Calculated properties

## amorphous Al2O3 surface at a coverage of 7.2 F atoms per nm², O atom (bonded to H and C; donating an H bond to O) of intact adsorbed hexafluoroacetylacetone (enol), coverage 0.90 per nm²
r2SCAN+rVV10 results
remark: one small patch, and a learned potential made the glass; the surface is metastable, as it has a lower form
bond length O-H: 1.01 Å
bond length O-C: 1.28 Å
hydrogen-bond length from H to its acceptor (donated to O): 1.66 Å
height above the adsorbate-free surface's top heavy atom: -0.1 Å

## the aqueous equilibrium [HfF4(H2O)4] + F⁻ ⇌ [HfF5(H2O)2]⁻ + 2 H2O
ωB97M-V/SMD//B3LYP-D4 with no outer waters results
remark: this method missed its lab check; the method's mean absolute error on like measurements is 9.3 log units
log10 of the binding constant at 25 °C: 20.0
standard Gibbs energy of reaction at 25 °C: -114.0 kJ/mol

## short-circuited stack of SrO-terminated SrRuO3(001) bottom electrode, tetragonal P4mm PbTiO3 (001) film and Pt(001) top electrode, 17 cation planes thick, ending in TiO2, cubic perovskite SrRuO3 and fcc Pt strained to fit the film, abrupt single-domain model, polarized away from the top interface, reached by spontaneous reversal from the opposite polarity, at the interface that the polarization points toward
r2SCAN+rVV10 results
remark: not checked against measurements; the film reconstructed here
distance from the film's outermost cations to the electrode's first plane: 1.94 Å
buckling of the electrode's first plane: 0.29 Å
Bader charge of the nearer half of the electrode: -0.17 e/nm²
mean Bader charge of the film's outermost O: -1.29 e
greatest height of the film's O beyond its outermost cations: -0.20 Å

## α-cristobalite SiO2(101) with 4.9 single silanols per nm², etch step (*O)SiF3 + FNO(g) → *ONO + SiF4(g) (FNO breaking the last Si-O back bond; once the site has reacted with 2 HF), 1.63 nm² cell
HSE06-D3(BJ)//r2SCAN+rVV10 results
remark: r2SCAN+rVV10 missed its lab check on barriers; a lower path may exist; the saddle may be that of another motion
activation barrier (from the adsorbed state): 0.64 eV
transition-state energy (relative to the separated reactants): 0.21 eV
reverse barrier (from the adsorbed products): 0.39 eV

## bimolecular gas-phase abstraction step F + SiH(CH3)3 → Si(CH3)3 + HF
CCSD(T)//ωB97X-D3(BJ) results
reaction enthalpy at 298 K: -170.8 kJ/mol

## manganese on the aluminum sublattice at the (113)[1-10] symmetric tilt CSL boundary (Σ = 11) in the L1_2 phase of Al3Sc, substituting for Al 3.8 Å from the boundary plane, one solute atom per 1.11 nm²
DFT-r2SCAN results
remark: not checked against measurements
segregation energy from a substitutional site in bulk Al3Sc (negative if bound): 0.03 eV

## gaseous MoCl5(OMe2), name: pentachloro(dimethyl ether)molybdenum
binary-encounter-Bethe (BEB) theory on G0W0 levels//ωB97X-D3(BJ) results
remark: not checked against measurements
total electron-impact ionization cross section at 70 eV: 30.6 Å²
total electron-impact ionization cross section at 100 eV: 29.5 Å²
total electron-impact ionization cross section at 200 eV: 23.1 Å²
total electron-impact ionization cross section at 500 eV: 13.4 Å²
total electron-impact ionization cross section at 1000 eV: 8.05 Å²

## vacant Al site near the interface of SiO2 on both polar faces of Al0.25Ga0.75N, 3.1 Å into the Al0.25Ga0.75N from interface 1, the metal face, (0001), of Al0.25Ga0.75N against SiO2, at a site bonded to 4 N
DFT-HSE06 results
remark: one site in one model; the defect moves or rebonds away from this site; this method missed its lab check
isotropic N-14 hyperfine coupling of the atom with the most spin (charge state +4): 31.2 MHz

## Ru (ruthenium) (space group No. 194), Os solute
RPBE on r2SCAN geometries results
remark: the same calculation in r2SCAN missed its lab check on differences between solutes
equilibrium activation energy of diffusion by vacancies, from its most stable site: 5.11 eV

## amorphous Ga-Zn oxide (Ga:Zn = 1:5), Zn atom (bonded to 3 O and 1 H; to 4 O without the defect; 1.72 Å from the defect) at an O vacancy holding one H (charge +1; as H on metal; the missing O was bonded to 1 Ga and 3 Zn; nearest metals Ga at 1.7 Å, Zn at 2.0 Å, Zn at 2.3 Å, Zn at 2.4 Å and Zn at 3.4 Å)
DFT-r2SCAN results
remark: such values missed their lab check; a learned potential made the glass
quadrupole coupling C_Q of ⁶⁷Zn: -17.5 MHz
field-gradient asymmetry η: 0.63

## O vacancy holding one H in amorphous In-Mg oxide (In:Mg = 5:1), mean over sites, Fermi level at the conduction band minimum, against ½O2 and ½H2
DFT-r2SCAN results
remark: a learned potential made the glass; not checked against measurements
formation energy (charge +1): 2.77 eV

## amorphous multicomponent oxide with In, Ga and Zn cations in a mole ratio of 3:1:1, O atom (bonded to 3 In, 1 Ga and 1 Zn at 2.09 to 2.29 Å), defect-free, quenched sample 7
LAK on r2SCAN geometries results
remark: such values missed their lab check; a learned potential made the glass
quadrupole coupling C_Q of ¹⁷O: 1.38 MHz

## non-crystalline Ga-Zn oxide of metal composition Ga:Zn = 5:1, O atom (bonded to 3 Ga at 1.82 to 1.90 Å), defect-free, quenched sample 6
LAK on r2SCAN geometries results
remark: such values missed their lab check; a learned potential made the glass
quadrupole coupling C_Q of ¹⁷O: 4.68 MHz

## the reaction Si2Cl6* → 2 SiCl3* on Si-terminated NbSi2(10-12) precovered with 5.2 Br per nm², 1.53 nm² cell
RPBE//rev-vdW-DF2 results
remark: the barrier may be too low, as DFT didn't follow the whole path
energy of the transition state relative to the gas-phase reactant: 2.42 eV

## hydroxylated monoclinic HfO2(-111) with 2.3 singly coordinated and 2.3 bridging OH per nm², after OH-for-Cl exchange at 3.1 per nm², one impact of a neutral 25 eV Ar atom, incident along the normal, on a line that passes 0.33 Å from Hf 1.4 Å below the top and 1.66 Å from O 0.9 Å below the top, slab at 0 K, depths below the host's highest atom, negative above it
r2SCAN molecular dynamics results
remark: one trajectory, not a mean
gain in potential energy (at 1.2 fs): -0.03 eV
gain in potential energy (at 7.1 fs): -0.07 eV
gain in potential energy (at 13 fs): -0.05 eV
gain in potential energy (at 18.9 fs): 0.64 eV
gain in potential energy (at 24.9 fs): 7.39 eV
gain in potential energy (at 30.1 fs): 20.58 eV

## gaseous SiMe3(OEt), name: ethoxytrimethylsilane
G0W0@ωB97X-D3(BJ)//ωB97X-D3(BJ) results
binding energy of occupied level 13 (counted from the highest, with levels of like energy grouped): 17.2 eV

## pristine copper (111) substrate, surface Cu atom (bonded to 9 Cu, and to Ta of the adsorbate; 0.1 Å above the adsorbate-free surface's top heavy atom) beside the adsorbed product of the step Ta(NMe2)5 → Ta(NMe2)4* + NMe2*, coverage 1.14 per nm²
RPBE ΔSCF on r2SCAN+rVV10 geometries results
remark: its lab check passed, but had no case like this; the product may have lower forms
core-level Cu 2p3/2 binding energy (from the Fermi level, calibrated to one measured line): 932.56 eV
core-level Cu 2p3/2 binding-energy shift (relative to the substrate's own line): -0.25 eV

## Hf0.5Zr0.5O2:Pr (Pca2₁, 18.8% cation-site substitution, 4.69% of O sites vacant for charge balance), stress-free, one quasi-random Hf13Zr13Pr6O61 cell
r2SCAN+rVV10 results
remark: not checked against measurements; the polar phase is strongly distorted
lattice constant a: 5.262 Å
lattice constant b: 5.155 Å
lattice constant c: 5.183 Å

## aqueous cleavage of the Si-H bond of SiH(NH2)2-H (a cluster model of hydrogen-rich nitride or polysilazane) by water, 3 further explicit waters, in pure water, associative path
LC-ωPBE-D3(BJ)/SMD//B3LYP-D4 results
remark: this method missed its lab check; another path, with a much lower barrier, may be taken instead
Gibbs energy barrier at 25 °C (largest rise from the reactants or any minimum reached first): 69.9 kJ/mol
log10 of the Eyring rate per bond in s⁻¹ (25 °C, in pure water): 0.5

## RuSi (ruthenium monosilicide) (space group No. 221), K diffusing by the vacancy mechanism, on Ru's site, paired with a vacancy of Ru
optB86b-vdW on r2SCAN geometries results
remark: the same calculation in r2SCAN missed its lab check; may not be converged with the cell's size; an upper bound
activation energy of diffusion at a fixed vacancy concentration: 2.75 eV

## gas-phase dissociation V(NtBu)H3⁻ → V(NtBu)H2 + H⁻
ωB97M-V//ωB97X-D3(BJ) results
remark: not checked against measurements; unsure, as CCSD(T) disagrees; the double hybrid and the other functionals disagree
dissociation energy at 0 K: 3.29 eV

## amorphous multicomponent oxide with In, Ga and Zn cations in a mole ratio of 5:1:3, O atom (bonded to 3 In and 1 Zn; 3.33 Å from the defect) at an O vacancy (charge +2; the missing O was bonded to 2 In and 2 Zn; nearest metals In at 2.1 Å, Zn at 2.4 Å, In at 2.6 Å, Zn at 2.8 Å and Zn at 2.8 Å)
DFT-r2SCAN results
remark: not checked against measurements; a learned potential made the glass; includes a lasting rearrangement of the glass; without the cell's charged background, about 0.2 eV higher per unit of positive charge; with the core hole its sign may differ
initial-state O 1s binding-energy shift (relative to its element's mean in the defect-free film): 0.26 eV
initial-state O 1s binding-energy shift (relative to the same atom without the defect): -0.03 eV

## adsorbate-free anatase TiO2(101), ordered monolayer of the sulfonic acid C10H5F17O3S (R-SO3H → RSO3* + H*, R = 1H,1H,2H,2H-perfluorodecyl, H* on a surface anion)
rev-vdW-DF2 results
remark: not checked against measurements; a small difference, which magnifies errors
reaction energy per added molecule (on going from 2.07 to 2.58 per nm², negative if favourable): -2.7 eV
reaction energy per added molecule (on going from 2.58 to 3.45 per nm², negative if favourable): -2.3 eV

## amorphous multicomponent oxide with In, Ga and Zn cations in a mole ratio of 2:1:1, mean spectrum of 64 random O atoms, defect-free, 1 eV broadening, energy scale calibrated to ZnO's measured peak
LAK with a full core hole on r2SCAN geometries results
remark: such values missed their lab check; a learned potential made the glass
onset of the O K-edge absorption (where the cross-section reaches 0.25 Mb): 531.76 eV
centroid of the O K-edge absorption (over 528 to 548 eV): 538.41 eV
peak energy of the O K-edge absorption (the only peak): 533.8 eV

## In-site-doped In2O3 (Ia-3) with [Y]/([Y] + [In]) = 1.56% (4.8×10²⁰ cm⁻³), periodic array of neutral dopants, site beside 6 O, at the undoped r2SCAN lattice, site symmetry 2
DFT-r2SCAN results
remark: not checked against measurements; another form is close in energy, and other methods may prefer it
mean nearest-neighbor distance of Y: 2.251 Å
shortest nearest-neighbor distance of Y: 2.199 Å
longest nearest-neighbor distance of Y: 2.302 Å
displacement of Y from the lattice site: 0.00 Å
mean nearest-neighbor distance of the replaced atom in the undoped host: 2.189 Å
mean linear lattice strain if the cell were freed: 0.075 %

## SiHBr2* → SiBr2* + H* on W(110)
harmonic transition-state theory on RPBE//rev-vdW-DF2 results
remark: a reactant or product has no intact minimum; further bonds break past the saddle
log10 of the forward rate constant in s⁻¹ (200 °C): 12.6
log10 of the forward rate constant in s⁻¹ (300 °C): 12.8
log10 of the forward rate constant in s⁻¹ (400 °C): 12.9

## polar orthorhombic (Pca21) Hf0.25Zr0.75O2 with Sr on 6.25% of the cation sites and compensating vacancies on 3.12% of the O sites, stress-free, one quasi-random Zr23Hf7Sr2O62 cell
DFT-r2SCAN results
remark: not checked against measurements
mean optical permittivity: 4.83

## the transition state of the gas-phase protolysis InCl3 + CH3SH → In(CH3S)Cl2 + HCl, singlet path
ωB97X-D3(BJ) results
H-Cl distance (forming bond): 1.43 Å
H-Cl Mayer bond order (forming bond): 0.64

## c-indium(III) oxide, substitutional N on the O site paired with substitutional W on the In site (N_O–W_In), in its lowest form at each charge
DFT-HSE06 results
remark: the pair may not be bound; not checked against measurements
slope of the formation energy with tensile biaxial strain in the (001) plane (charge +4, Fermi level at the valence band top, minimum over orientations): -136 meV/%
slope of the formation energy with tensile biaxial strain in the (001) plane (charge +4, Fermi level at the valence band top, maximum over orientations): -63 meV/%
slope of the formation energy with tensile strain under uniaxial stress along [110] (charge +4, Fermi level at the valence band top, minimum over orientations): -62 meV/%
slope of the formation energy with tensile strain under uniaxial stress along [110] (charge +4, Fermi level at the valence band top, maximum over orientations): 9 meV/%

## Ge (germanium), substitutional Al paired with substitutional N (Al_Ge–N_Ge), at the measured lattice, charge -1, spin 1/2, about Cs symmetry, nucleus: Ge with 4 Ge at 2.45 Å, 6.22 Å from the atom with the most spin
DFT-HSE06 results
remark: this charge is never the stable one; the isotropic part lacks core polarization
isotropic ⁷³Ge hyperfine coupling a: -10.3 MHz
axial ⁷³Ge hyperfine coupling b (A∥ = a + 2b): -0.93 MHz

## amorphous multicomponent oxide with In, Ga and Zn cations in a mole ratio of 1:2:1, nearest metal to an H on metal at an O vacancy holding two H (charge 0)
HSE06 ΔSCF on r2SCAN geometries results
remark: not checked against measurements; a learned potential made the glass; some sites include a lasting rearrangement of the glass
core-level Ga 2p binding-energy shift (relative to its element's mean in the defect-free film, mean over 9 sites where that is Ga): -0.08 eV
core-level Ga 2p binding-energy shift (relative to its element's mean in the defect-free film, lowest of 9 sites where that is Ga): -0.44 eV
core-level Ga 2p binding-energy shift (relative to its element's mean in the defect-free film, highest of 9 sites where that is Ga): 0.28 eV
scatter (1σ) of the core-level Ga 2p binding-energy shift (over 9 sites where that is Ga): 0.24 eV
core-level Ga 2p binding-energy shift (relative to its element's mean in the defect-free film, mean over the 5 sites where it's bonded to 3 O and 1 H): -0.02 eV
core-level Ga 2p binding-energy shift (relative to its element's mean in the defect-free film, mean over the 4 sites where it's bonded to 4 O and 1 H): -0.16 eV

## amorphous In-Ga-Zn oxide (In:Ga:Zn = 1:1:4), H atom (neighbours Zn at 1.75 Å (which has 3 O), Zn at 1.76 Å (3 O), Zn at 2.00 Å (2 O); nearest O at 2.79 and 2.86 Å) at an O vacancy holding one H (charge -1; as H on metal; the missing O was bonded to 1 In and 3 Zn; nearest metals Zn at 1.7 Å, Zn at 1.9 Å, Zn at 2.0 Å, In at 2.4 Å and Zn at 3.6 Å)
DFT-r2SCAN results
remark: such values missed their lab check, which had only other elements; a learned potential made the glass; it may ionize in a larger cell; metals trap two of the electrons, and in HSE06 such forms are almost never as stable as charge +1; includes a lasting rearrangement of the glass
quadrupole coupling C_Q of ²H: -0.032 MHz
field-gradient asymmetry η: 0.74